DFT results

At the r²SCAN level, PdPtSn8 intermetallic in C222 shows an average bond length from Pd to its 8 closest atoms of 2.808 Å.